- MgHgS2, (010)-oriented slab, approximately 9 Å thick, indexed in the unit cell of the ordered structure: DFT-r2SCAN ionization potential 6.2 eV
- CaZnSbH [R3m], (11-20) surface, 6.4 Å film: mBEEF ionization potential 4.6 eV
- In3Ga2As3Sb2(0 1 0) slab [#44], 8.7 Å thick film: DFT-PBEsol ionization potential 4.5 eV
- Ge5SSe3Te [R3m], (11-20) surface, 4.0 Å film: DFT-HSE06 ionization potential 5.3 eV
- Mn2CoO6 [#162], two-dimensional (2D) nanosheet, 1L: HSE06+D3(BJ) ionization potential 9.6 eV
- Te2As2Se [#166], two-dimensional (2D) nanosheet, N = 2 layers: mTASK ionization potential 4.5 eV
- CsMgBi(1 0 0) slab [#129], 12.5 Å thick film: BLYP+D3(BJ) ionization potential 2.5 eV
- Cs5H4Br(1 1 0) slab [#12], 13.0 Å thick film: HSEsol ionization potential 3.6 eV
- Pb4SSe2Te(1 1 0) slab [#123], 9.2 Å thick film: r²SCAN+rVV10 ionization potential 4.4 eV
- LaTaO4(1 0 1) slab [#88], 4.9 Å thick film: vdW-DF-C09 ionization potential 6.7 eV
- CdHgSeTe(0 1 0) slab [#26], 7.7 Å thick film: DFT-r2SCAN ionization potential 5.2 eV
- Sb4S2SeTe3 [#8], two-dimensional (2D) nanosheet, 1L: vdW-DF-C09 (remark: doubtful) ionization potential 6.0 eV
- Ge2SeTe(0 1 0) slab [#8], 6.1 Å thick film: LAK ionization potential 5.1 eV
- SrCa2Te3 [Immm], (001) surface, 6.8 Å film: DFT-r2SCAN ionization potential 4.2 eV
- HfO2(1 0 1) slab [#137], 11.7 Å thick film: DFT-PBEsol ionization potential 6.8 eV
- orthorhombic ZnSnN2 [Pna21], (100) surface, 8.8 Å film: LAK ionization potential 5.2 eV
- LiC2HO2 [P-1], (010) surface, 9.4 Å film: HISS ionization potential 7.8 eV
- FeSeS [P213], (001) surface, 13.8 Å film: r²SCAN+rVV10 ionization potential 5.2 eV
- BaAuBiSe3 [P21/m], (010) surface, 8.5 Å film: DFT-PBEsol (remark: doubtful: the cells may differ in a second way, such as a distortion that only some of them made, so their differences needn't come from the stated change) ionization potential 5.6 eV
- InGa3N2Sb2(11-20) slab [#160], 3.8 Å thick film: DFT-r2SCAN ionization potential 5.3 eV
- VPt3S4Se4, two-dimensional (2D) nanosheet: DFT-r2SCAN (remark: doubtful) ionization potential 5.7 eV
- GaGeSe [#166], two-dimensional (2D) nanosheet, N = 2 layers: r²SCAN+D3(BJ) ionization potential 5.2 eV
- MgSn4ZnO6 [#8], two-dimensional (2D) nanosheet, 1L: DFT-r2SCAN (remark: doubtful) ionization potential 5.3 eV
- CsK2At3(10-10) slab [#164], 9.0 Å thick film: DFT-HSE06 ionization potential 5.1 eV
- InZnVF6(11-20) slab [#149], 5.3 Å thick film: HISS ionization potential 7.0 eV
- PbFAt, sheet: DFT-PBEsol ionization potential 5.9 eV
- Ga2SeS, two-dimensional (2D) nanosheet: sX-LDA ionization potential 6.5 eV
- YScN2(0 0 1) slab [#141], 7.0 Å thick film: rev-vdW-DF2 ionization potential 3.6 eV
- Bi2Sb2Ga2Te9, two-dimensional (2D) nanosheet: DFT-r2SCAN ionization potential 5.2 eV
- tetragonal BaO2(1 0 0) slab [#139], 9.4 Å thick film: DFT-PBEsol ionization potential 3.3 eV
- Ca2CdBi2(1 0 0) slab [#36], 4.7 Å thick film: vdW-DF2 ionization potential 4.7 eV
- Sn2HfF8, Ga_Sn in a sheet, 1-in-8 replacement: HISS (remark: doubtful) ionization potential 6.1 eV